Computed values

As2Te5 in Fdd2
functional: PBE0-1/3
theoretical VBM–CBM gap: 1.98 eV